r2SCAN+rVV10 run on Cs3LaBi2O6 in P-3m1 finished: unsigned quadrupole coupling constant (QCC) of Bi = 507 MHz, highest pure quadrupole resonance frequency of bismuth = 84.5 MHz, principal EFG component Vzz at the O site = 8.34 ×10²¹ V/m², asymmetry parameter η of the O EFG tensor = 0.08, unsigned quadrupole coupling constant (QCC) of O = 5.16 MHz, highest pure quadrupole resonance frequency of oxygen = 1.55 MHz
DFT-r2SCAN run on Y2ScSi2 in P4/mbm finished: modulus of rigidity = 66.0 GPa, elastic modulus (E) = 158 GPa, negative ratio of transverse to axial strain = 0.20, crystallographic density Dx = 4.15 g cm⁻³, bulk modulus under hydrostatic loading = 86.3 GPa, elastic anisotropy index Aᵁ = 0.20
DFT-r2SCAN run on NiRuCuSi in F-43m finished: modulus of rigidity = 81.0 GPa, elastic modulus (E) = 218 GPa, negative ratio of transverse to axial strain = 0.35, crystallographic density Dx = 8.96 g cm⁻³, bulk modulus under hydrostatic loading = 240 GPa, elastic anisotropy index Aᵁ = 0.63
r2SCAN shifted to the HSE06 gap run on InThNS2 in P4/nmm finished: n∞ = 2.75, ε∞ = 7.55, refractive index at 589 nm = 2.99, static electronic birefringence = 0.180, refractive-index anisotropy at 589 nm = 0.456, direct absorption edge (α = 1 μm⁻¹) = 1.77 eV
DFT-r2SCAN run on Ti3Ir5 in Cmmm finished: imaginary dielectric function ε2 (interband only) at 0.5 eV = 41, imaginary dielectric function ε2 (interband only) at 0.75 eV = 29, imaginary dielectric function ε2 (interband only) at 1 eV = 34, imaginary dielectric function ε2 (interband only) at 1.25 eV = 37, imaginary dielectric function ε2 (interband only) at 1.5 eV = 32, imaginary dielectric function ε2 (interband only) at 2 eV = 31
DFT-r2SCAN run on Ti2Co4Al3 in P-3m1 finished: Ti atomic magnetic moment μ(Ti) = -0.18 μ_B
r2SCAN+rVV10 run on LaAuBi2 in I4/mmm finished: mean imaginary part of the interband dielectric function from 800 to 2500 nm = 29
DFT-r2SCAN run on Au2InBi in Pm finished: mean atoms-in-molecules (AIM) basin volume for Au = 23.9 Å3, mean atoms-in-molecules (AIM) basin volume for In = 20.4 Å3, mean atoms-in-molecules (AIM) basin volume for Bi = 24.2 Å3
DFT-HSE06 run on LaAsO3 in P21/c finished: computed electronic band gap = 4.92 eV
r2SCAN+rVV10 run on RbAg2IrCl8 in P-1 finished: PDOS(EF) of silver 4d orbitals per eV per atom of Ag = 0.45, PDOS(EF) of iridium 5d orbitals per eV per atom of Ir = 1.61, PDOS(EF) of chlorine 3p orbitals per eV per atom of Cl = 0.33
DFT-r2SCAN run on Y4TeS3 in P6_3/mmc finished: volume-normalised absorption cross-section of a small spherical particle in water over 400–700 nm = 45 μm²/μm³, volume-normalised absorption cross-section of a small spherical particle in water over 700–1350 nm = 5.2 μm²/μm³
DFT-r2SCAN run on La6Pd5Pt in Immm finished: D(EF) with spin-orbit interaction = 0.77 per eV per atom
DFT-r2SCAN run on Sr3Ni2Ge3 in Cmcm finished: mean atoms-in-molecules (AIM) basin volume for Sr = 20.3 Å3, mean atoms-in-molecules (AIM) basin volume for Ni = 19.0 Å3, mean atoms-in-molecules (AIM) basin volume for Ge = 28.5 Å3
DFT-r2SCAN run on ThV4O12 in I4_1/acd finished: unsigned quadrupole coupling constant (QCC) of V = 3.56 MHz, highest pure quadrupole resonance frequency of vanadium = 0.733 MHz
r2SCAN+U run on Cs2NaNpF6 in Fm-3m finished: net spin moment = 0.40 Bohr magnetons per atom
r2SCAN shifted to the HSE06 gap+SOC run on Sr2MgBi2 in Cmc2_1 finished: RI at 589 nm (along a) = 4.15, index of refraction along b at a wavelength of 589 nm = 4.07, RI at 589 nm (along c) = 4.16
DFT-r2SCAN run on Sc2AgAl in P4/mmm finished: modulus of rigidity = 40.4 GPa, elastic modulus (E) = 105 GPa, negative ratio of transverse to axial strain = 0.29, crystallographic density Dx = 4.73 g cm⁻³, bulk modulus under hydrostatic loading = 84.2 GPa, elastic anisotropy index Aᵁ = 2.4
r2SCAN+rVV10 run on Ag4SnBr6 in Cm finished: E_f = -0.51 eV atom⁻¹
DFT-r2SCAN run on Ag2Zn6Al in C2/c finished: ρ × λ (worst axis) = 20.0 ×10⁻¹⁶ Ω m²
DFT-r2SCAN run on Ti2PdSn in P4/mmm finished: perceptual lightness L* = 75, CIELAB a* (+ red, − green) = 1, b* coordinate in CIELAB colour space = 7, colour coordinate C* (CIELAB) = 8
r2SCAN+rVV10 run on C6H9ClCuN2O4 in P-1 finished: energy separation to the next valence band of the same spin = 0.06 eV
DFT-r2SCAN run on LiAg2AsO4 in I-4 finished: hole effective mass in the ab plane = 2.1 m_0, mh* (∥ c) = 31 m_0
DFT-r2SCAN run on La2FeAgN in P4/mmm finished: modulus of rigidity = 38.8 GPa, elastic modulus (E) = 101 GPa, negative ratio of transverse to axial strain = 0.31, crystallographic density Dx = 7.18 g cm⁻³, bulk modulus under hydrostatic loading = 85.6 GPa, elastic anisotropy index Aᵁ = 1.1
DFT-r2SCAN run on ScCuZn11 in C2/m finished: number of electrons in occupied 3d states per Sc atom = 2.4, band center ε_3d − EF of occupied Sc states = -1.52 eV, number of electrons in occupied 3d states per Cu atom = 9.8, band center ε_3d − EF of occupied Cu states = -3.55 eV, number of electrons in occupied 3d states per Zn atom = 10, band center ε_3d − EF of occupied Zn states = -7.77 eV